{"formula": "Ta2Se3", "sg": "P21/m", "xc": "DFT-r2SCAN", "formation energy [eV per atom]": -0.85}
{"formula": "InAg3Ba", "sg": "I4mm", "xc": "MS-PBEl", "remark": "doubtful: it includes the strain energy of another functional's geometry", "formation energy [eV per atom]": -0.24}
{"formula": "Zn2Au3Ti", "sg": "P4/mmm", "xc": "DFT-r2SCAN", "formation energy [eV per atom]": -0.33}
{"formula": "Al2Sr2O5", "sg": "Ima2", "xc": "SevenNet-0 (machine-learned potential)", "formation energy [eV per atom]": -2.97}
{"formula": "CuCo6Ti5", "sg": "Immm", "xc": "vdW-DF-cx", "remark": "doubtful: it includes the strain energy of another functional's geometry", "formation energy [eV per atom]": -0.40}
{"formula": "LuLiSTe", "sg": "P3m1", "xc": "r²SCAN+D3(BJ)+SOC", "formation energy [eV per atom]": -1.78}
{"formula": "NiBaSi", "sg": "Cmce", "xc": "MACE-MPA-0 (machine-learned potential)", "formation energy [eV per atom]": -0.51}
{"formula": "HfSi2C3", "sg": "Imm2", "xc": "DFT-r2SCAN", "formation energy [eV per atom]": -0.21}
{"formula": "Al5Ni2Ru3", "sg": "P2/m", "xc": "r²SCAN+rVV10", "remark": "doubtful: it includes the strain energy of another functional's geometry", "formation energy [eV per atom]": -0.76}
{"formula": "Hf8Al3GaS2", "sg": "P1", "xc": "PET-OMAD-S (machine-learned potential)", "remark": "doubtful: it relaxed to a cell whose proportions differ from the given one's by over 8%", "formation energy [eV per atom]": -0.71}
{"formula": "LaSe2", "sg": "Immm", "xc": "N12", "formation energy [eV per atom]": -1.64}
{"formula": "ZrSiP2", "sg": "Pm", "xc": "r²SCAN-L", "remark": "doubtful: it includes the strain energy of another functional's geometry", "formation energy [eV per atom]": -0.79}